Formula; Space group; Theory; DOS near E_F (about ±0.2 eV) [states/eV per atom]; avg. Fermi velocity v_F [10⁵ m/s]
AgMo; Cmmm; GGA-PBE; 0.672; 5.652